Computed values

formula; case; functional; a-axis length [Å]; lattice constant c [Å]; ⟨d_NN⟩ (dopant site, 4-fold coordination) [Å]; relative change in volume per atom [%]
defect chalcopyrite zinc thiogallate; substitutional Si impurity at the Ga site (Si_Ga) (site 1 of 2), 1 in every 10 substituted; DFT (r2SCAN); 5.326; 10.39; 2.248; 0.763